Simulation summary

Crystal, Space group, Functional, Result
Fr2YbI4, I4/mmm, r2SCAN shifted to the HSE06 gap + SOC, calculated onset above band gap 0.00 eV; onset of direct absorption at 10 per μm 6.63 eV; direct absorption at 589 nm 0.00 per μm; efficiency of an ideal solar cell 0.5 μm thick by direct absorption 11.6 %
tetragonal BiGa3La2Pd4, #115, DFT-r2SCAN, states at the Fermi level per eV per atom of its element (La 5d) 0.82; states at the Fermi level per eV per atom of its element (La 4f) 0.080; states at the Fermi level per eV per atom of its element (Pd 4d) 0.24; states at the Fermi level per eV per atom of its element (Ga 4s) 0.070; states at the Fermi level per eV per atom of its element (Ga 4p) 0.63; states at the Fermi level per eV per atom of its element (Bi 6s) 0.038